With GGA-PBEsol, we obtain for P at the Σ5 (001) twist grain boundary in bcc Mo (one solute atom per 0.99 nm²) (remark: only its sign in r2SCAN was checked against measurements) a change in ideal work of separation per segregant atom, Rice-Wang thermodynamic model, segregant remaining at its as-fractured site (negative if embrittling) of -0.94 eV.
Calculations on interstitial B at the Σ11 (113)[1-10] symmetric tilt grain boundary in fluorite CoSi2 (one solute atom per 0.94 nm²) with r²SCAN (remark: not checked against measurements; the host has moments that may be an artifact; the fracture surfaces are metastable) yield a free-surface minus interface segregation energy per solute atom (Rice-Wang, negative = embrittling), with the most stable site on either fracture surface of -0.50 eV, a change in work of separation per area, solute in the most favourable surface site on either side of the fracture of -0.09 J m-2 and a free-surface segregation energy ΔE<sub>seg</sub>^FS in CoSi<sub>2</sub>, relative to the solute on an interstitial bulk site, for the most stable site on either fracture surface (negative = segregation favored) of -2.07 eV.
With r²SCAN, we obtain for Mn located at the Σ5 (001) twist grain boundary of fcc Cu (solute concentration at the boundary of 1 atom/0.64 nm²) (remark: only its sign was checked against measurements) a free-surface minus interface segregation energy per solute atom (Rice-Wang, negative = embrittling), with the most stable site on either fracture surface of 0.07 eV and a change in work of separation per area, solute in the most favourable surface site on either side of the fracture of 0.02 J m-2.
Calculations on Co-for-Al substitution at the (101)[010] symmetric tilt grain boundary in the θ phase CuAl<sub>2</sub> (solute concentration at the boundary of 1 atom/0.92 nm²) with RPBE (remark: not checked against measurements; a lower structure of the clean boundary exists) yield a free-surface minus interface segregation energy per solute atom (Rice-Wang, negative = embrittling), with the most stable site on either fracture surface of 0.74 eV.
Calculations on the interfacial fluorine interstitial in coincidence-matched CoSi<sub>2</sub>(111)/Ti(0001) with the CoSi<sub>2</sub> slab terminated by Si (Γ = 1/0.86 atoms/nm², 7:12 interface supercell, twisted by 10.9°, Ti lattice strained -2.2% and -2.2%) with GGA-PBEsol (remark: the same calculation in r2SCAN missed its lab check; an idealized interface, with no sites tried inside the Ti; the partner has distorted; the fracture surfaces are metastable; the interface was relaxed in a higher electronic state; the conductor would break within itself first) yield a Rice-Wang embrittlement energy per solute atom, signed negative for embrittlers and positive for cohesion enhancers, solute ending up on the Ti fracture surface of -1.80 eV.
Calculations on P located at the Σ7 (0001) twist grain boundary of hcp Ru (solute concentration at the boundary of 1 atom/1.33 nm²) with RPBE (remark: only its sign in r2SCAN was checked against measurements) yield a free-surface minus interface segregation energy per solute atom (Rice-Wang, negative = embrittling), with the most stable site on either fracture surface of -1.42 eV.
Calculations on substitutional Al on the Mo sublattice at the (211) twin boundary in C11b MoSi<sub>2</sub> (solute concentration at the boundary of 1 atom/0.85 nm²) with GGA-PBEsol (remark: not checked against measurements) yield a free-surface minus interface segregation energy per solute atom (Rice-Wang, negative = embrittling), with the most stable site on either fracture surface of -1.82 eV.
Calculations on Ti in place of Ni at the Σ = 9 (221) symmetric tilt grain boundary (tilt axis [1-10]) in CsCl-type NiAl (solute concentration at the boundary of 1 atom/0.74 nm²) with RPBE (remark: not checked against measurements; the cut leaves faces that lie above the crystal's plain ones) yield a change in ideal work of separation per segregant atom, Rice-Wang thermodynamic model, segregant remaining at its as-fractured site (negative if embrittling) of -0.02 eV.
Calculations on carbon at the Σ3 (111)[1-10] symmetric tilt grain boundary in fcc rhodium (solute concentration at the boundary of 1 atom/0.75 nm²) with GGA-PBEsol (remark: only its sign in r2SCAN was checked against measurements) yield a free-surface minus interface segregation energy per solute atom (Rice-Wang, negative = embrittling), with the most stable site on either fracture surface of -0.65 eV.
With r²SCAN, we obtain for Al at the Σ9 (114)[1-10] symmetric tilt grain boundary in fcc Ir (one solute atom per 1.25 nm²) (remark: only its sign was checked against measurements; the parted cell's thin grains changed as it relaxed) a change in ideal work of separation per segregant atom, Rice-Wang thermodynamic model, segregant remaining at its as-fractured site (negative if embrittling) of -0.24 eV and a solute-induced change in work of separation, without solute migration to a more stable surface site of -0.03 J m-2.
With RPBE, we obtain for interstitial C at the coincidence interface of Si-terminated CoSi2(111) with Si-terminated 3C-SiC(111) (one solute atom per 1.10 nm², matched at 9:13 surface cells, rotated by 13.9°, SiC strained by 1.5% and 1.5%) (remark: the same calculation in r2SCAN missed its lab check; an idealized interface, with no sites tried inside the SiC) a ΔW<sub>sep</sub> per solute atom (Rice-Wang), solute on the CoSi<sub>2</sub> fracture surface, negative for embrittlement of 1.08 eV.